DFT results

crystal  case  theory  surface energy γ̄ (mean of top and bottom surfaces) [J/m2]  average tensile surface stress (τ11 + τ22)/2 [N/m]
pyrite-type PbO2(100)  outermost layer a half-occupied layer of O, subsurface Pb and, on the other side, outermost layer a half-occupied layer of O, subsurface O  r2SCAN  0.81  -1.3